Simulation summary

## AlH(CH3)2 adsorbed on Al/Ni-terminated NiAl(110) precovered with 3.2 CH2CHCH2 per nm², 0.94 nm² cell
optB88-vdW//rev-vdW-DF2 results
remark: the same calculation in rev-vdW-DF2 missed its lab check on clean surfaces
binding energy to the surface (negative if bound): -1.75 eV
adsorption energy penalty vs. the clean surface (positive = weaker binding): -0.02 eV

## W(NtBu)2(NMe2)2 adsorbed on bare In0.5Ga0.5As(110), coverage 0.51 per nm², intact
rev-vdW-DF2//r2SCAN+rVV10 results
remark: the same calculation in r2SCAN+rVV10 missed its lab check; the alloy is an ordered stand-in
ΔE<sub>ads</sub> (negative means binding): -1.12 eV

## MoO<sub>2</sub>(acac)2 on O-precovered Mo(110) (4.6 O per nm²), 1.75 nm² cell, acac: acetylacetonate
optB88-vdW//rev-vdW-DF2 results
remark: the same calculation in rev-vdW-DF2 missed its lab check on clean surfaces
binding energy to the surface (negative if bound): -5.48 eV

## EtOH adsorbed on Si(100)-(2×1), with one Br on each dimer atom, coverage 0.85 per nm², intact
ωB97M-V//r2SCAN+rVV10 results
remark: not checked against measurements
ΔE<sub>ads</sub> (negative means binding): -0.30 eV